In0.75La1.25O3 (Ia-3), random alloy
functional: r²SCAN
remark: The cell didn't keep the structure that is given, since its atoms moved up to 0.9 Å from their sites, so its values are those of a distorted form
mean atomic volume: 16 Å³ per atom

monoclinic CaAl₂O₄ (monocalcium aluminate) (P2₁/c), aluminum-site magnesium (Mg(Al)), site 4e at 0.3 0.1 0.89, in the growth that favours it most
functional: r²SCAN with HSE06 band edges
E_form (EF at midgap): 1.01 eV

cotunnite hafnia (Pnma), oxygen-site carbon (C(O)), site 4c at 0.48 0.25 0.84
functional: HSE06
remark: further charges may be stable
transition level ε(+2/+4) measured from the VBM: 2.04 eV
transition level ε(+2/+4) measured down from the CBM: 2.94 eV
transition level ε(0/+2) measured from the VBM: 2.99 eV
transition level ε(0/+2) measured down from the CBM: 1.99 eV
transition level ε(-1/0) measured from the VBM: 3.03 eV
transition level ε(-1/0) measured down from the CBM: 1.95 eV

monoclinic LaCN₂Cl (P2₁/m), nitrogen monovacancy (V(N)), site 2e at 0.57 0.25 0.84, in equilibrium with the phases into which the crystal would decompose
functional: r²SCAN with HSE06 band edges
defect formation energy at the valence band maximum (q = +1): -1.10 eV
defect formation energy at the valence band maximum (q = 0): 2.57 eV
defect formation energy at the valence band maximum (q = -2): 10.37 eV
defect formation energy at the valence band maximum (q = -3): 13.81 eV

hexagonal Laves phase zirconium dialuminide, (101̄0) surface plane, top layer Zr₂Al, then 2 Al
functional: r²SCAN
isotropic surface stress f (tensile positive): 2.0 N/m

orthorhombic BaNb₂O₆ (barium metaniobate) (Pbam), niobium monovacancy (V(Nb))
functional: r²SCAN with HSE06 band edges
number of unpaired electrons in the +3 charge state: 2
number of unpaired electrons in the +2 charge state: 1
number of unpaired electrons in the +1 charge state: 0.00
number of unpaired electrons in the 0 charge state: 1
number of unpaired electrons in the -5 charge state: 0.00

8H-zinc sulphide, zinc-site aluminum (Al(Zn)), site 2b at 1/3 2/3 0.38, in the growth that favours it most
functional: r²SCAN with HSE06 band edges
E_form (EF at midgap): -0.32 eV

rhombohedral NiMgLa₂O₆ (R3̄), magnesium-site lithium (Li(Mg)), in the growth that favours it most
functional: r²SCAN with HSE06 band edges
E_form (EF at midgap): 0.48 eV

rhombohedral Ir₃Co₂ (R3̄m), (011̄2) surface plane, top layer Ir, then Co, Ir and Co
functional: r²SCAN
isotropic surface stress f (tensile positive): 2.7 N/m

theta-aluminum oxide, vacancy–nitrogen complex (V(Al)–N(O))
functional: HSE06
remark: N_O–v_Al(-4) may not be converged; N_O–v_Al can rearrange into a lower defect; v_Al(-3) may not be converged
association energy (Fermi energy at the conduction band edge, isolated defects minus complex): -1.31 eV

K4Na2Si6O15 (C2/c), (10-1) surface, ending in Na over O
functional: r²SCAN
isotropic surface stress f (tensile positive): 0.9 N/m

monoclinic MgP₂O₆ (magnesium metaphosphate) (C2/c), oxygen-site carbon (C(O)), site 8f at 0.08 0.11 0.15
functional: r²SCAN with HSE06 band edges
number of unpaired electrons in the +2 charge state: 0.00
number of unpaired electrons in the +1 charge state: 1
number of unpaired electrons in the 0 charge state: 2
number of unpaired electrons in the -1 charge state: 1
number of unpaired electrons in the -2 charge state: 0.00